Calculated properties

| compound | symmetry | case | theory | remark | formation energy per atom [eV per atom] |
|---|---|---|---|---|---|
| Pb₃Zn₂CdS₃Se₃ | Cm | - | r²SCAN | - | -0.63 |
| Sc3Co2Ga | P4/mmm | spins ferromagnetic | HSE | doubtful: it includes the strain energy of another functional's geometry | -0.57 |
| K₂PdNiH₆ (potassium palladium nickel hydride) | P3̄m1 | - | HSE | - | -0.25 |
| C₁₄H₁₄Cl₂N₂OZn | P1̄ | - | rMS-RPBEl | doubtful: it includes the strain energy of another functional's geometry | -0.17 |